DFT results

At the PBEsol level, substitutional Mo on the W sublattice at the (211) twin boundary in C11b WSi$_2$ (solute coverage of one atom per 0.85 nm²) (remark: not checked against measurements) shows a segregation energy from a substitutional site in bulk WSi2 (negative if bound) (most stable site) of -0.03 eV.